{"formula": "Mg2CuZnO4", "sg": "P4/mmm, tetragonal", "case": "in the Mg2CdZnO4 lattice", "xc": "r²SCAN+rVV10", "magnetic moment per atom [μ_B/atom]": 0.03}
{"formula": "HfTaFe4", "sg": "P63mc, hexagonal", "xc": "PBE", "remark": "doubtful", "magnetic moment per atom [μ_B/atom]": 0.91}